Within r2SCAN+rVV10, the reaction [CH2O]* + HfI4 → I* + [CH2O]HfI3* at a full inhibitor layer of trimethoxy(propyl)silane (bound by Si(nPr)(OMe)3 → SiC5H13O2* + CH2O* + ½ H2; 2.0 per nm²) on bare W(110) (1.48 nm² cell) (remark: not checked against measurements) is found to have a reaction energy (from the separated reactants to the adsorbed products) of -1.20 eV.

Within transition-state theory on rev-vdW-DF2//r2SCAN+rVV10, the reaction RuCpEt(CO)2 → Ru(C5H5)Et(CO)* + CO (RuCpEt(CO)2 = dicarbonyl(cyclopentadienyl)(ethyl)ruthenium) on methylated amorphous SiO2 with 2.8 Si-CH3/nm² and 1.4 OH/nm² (model of SiOCH) (surface cell area 1.45 nm², p = 10 Pa) (remark: this method missed its lab check on sticking probabilities; one patch of a glass that a learned potential made; the slab may have a lower form; with estimated vibrations) is found to have a log10 of the net rate per site in s⁻¹, ignoring competing reactions (150 °C) of -18.9, a log10 of the net rate per site in s⁻¹, ignoring competing reactions (250 °C) of -15.4, a log10 of the net rate per site in s⁻¹, ignoring competing reactions (350 °C) of -13.1 and a log10 of the net rate per site in s⁻¹, ignoring competing reactions (450 °C) of -11.5.

Within LAK on r2SCAN geometries, the metal with the most spin at an O vacancy (charge +1) in amorphous indium gallium zinc oxide with an atomic ratio of In:Ga:Zn = 2:1:3 (remark: not checked against measurements; a learned potential made the glass; the isotropic part lacks core polarization; such forms are almost never the stable ones; some sites may ionize in a larger cell; some sites aren't minima in HSE06) is found to have an isotropic ¹¹⁵In hyperfine coupling (mean over 10 sites where that is In) of 3433 MHz, an isotropic ¹¹⁵In hyperfine coupling (lowest of 10 sites where that is In) of 2058 MHz, an isotropic ¹¹⁵In hyperfine coupling (highest of 10 sites where that is In) of 4999 MHz and a scatter (1σ) of the isotropic ¹¹⁵In hyperfine coupling (over 10 sites where that is In) of 961 MHz.

the reaction NiCp(NO)* → Ni(cyclo[CCHCHCHCH])(NO)* + H* on Si-terminated NiSi2(111) was studied in rev-vdW-DF2 (remark: the barrier may be too low, as DFT didn't follow the whole path), where its C-H distance in the transition state (breaking bond) equals 1.48 Å, its magnitude of the transition state's imaginary frequency (rigid slab) equals 666 cm-1, its net Bader charge on the adsorbate in the transition state equals -2.20 e and its zero-point correction to the forward barrier equals -0.19 eV.